HSE06 run on ZnSiSbAs (Pc), 2 + 2 superlattice (remark: doubtful) finished: conduction-band effective mass = 0.13 m0
HSE06 run on PdRu (P-3m1), 4 + 4 superlattice finished: average DOS within approximately ±0.4 eV of the Fermi level = 0.918 states/eV per atom
PBEsol+DMFT run on NiIn2 (I4/mcm) finished: largest persistent d-electron local moment in the paramagnet = 0.040 μ_B, largest unscreened (instantaneous) d-shell local moment = 0.954 μ_B, ratio of the quasiparticle effective mass to the band mass = 1.165
mBJ run on Be8CoIrAl2 (#115), (2,2) superlattice finished: energy at which optical absorption first reaches 10 per micrometre = 1.086 eV, optical reflectance for 589 nm light = 49.70 %, RI at 589 nm = 4.508, optical constant k at λ = 589 nm = 2.348, RI at 193 nm = 1.930, optical constant k at λ = 193 nm = 2.621
r²SCAN run on ZrGe (Pnma) finished: density = 7.234 g cm⁻³, average nearest-neighbor distance = 2.700 Å, a = 7.102 Å, lattice constant b = 3.919 Å, lattice constant c = 5.406 Å, average nearest-neighbor distance around Zr (CN = 7) = 2.837 Å
OFR2 run on HfMn2AsP (Pmmn), 2 + 2 superlattice (remark: doubtful: it includes the strain energy of another functional's geometry) finished: enthalpy of formation = -0.52 eV per atom
PET-OMat-S (machine-learned potential) run on Y2Cr2In (#65) (remark: doubtful: it relaxed to a cell whose proportions differ from the given one's by over 8%) finished: Hill shear modulus = 25.40 GPa, Young's modulus (Voigt–Reuss–Hill average) = 67.39 GPa, highest zone-center phonon frequency of the computed cell = 290.6 1/cm, polycrystalline Poisson's ratio ν (Hill average) = 0.326, aggregate compressional wave velocity VP = 4.150 km/s, vt (polycrystal) = 2.107 km/s
HSE06 run on HfZrB4 (#191), (1,1) superlattice finished: theoretical E_gap = 0.00 eV
PBEsol run on TiAlRu (#47), (1,1) superlattice finished: average nearest-neighbor distance around Ru (CN = 12) = 2.763 Å
MS1 run on HfTiAs (#139), (1,1) superlattice (remark: doubtful: it includes the strain energy of another functional's geometry) finished: enthalpy of formation = -0.68 eV per atom
r²SCAN run on ZrNbMo2Ge2 (#31) finished: density = 8.593 g cm⁻³, average nearest-neighbor distance = 2.609 Å, a = 3.506 Å, lattice constant b = 6.935 Å, lattice constant c = 8.287 Å, average nearest-neighbor distance around Ge (CN = 9) = 2.700 Å
PBEsol run on Cs2BaSrSb2 (#49), (1,1) superlattice finished: hole effective mass (harmonic mean over directions) = 1.395 m0, Hill shear modulus = 6.21 GPa, Young's modulus (Voigt–Reuss–Hill average) = 16.29 GPa, polycrystalline Poisson's ratio ν (Hill average) = 0.311, aggregate compressional wave velocity VP = 2.318 km/s, vt (polycrystal) = 1.215 km/s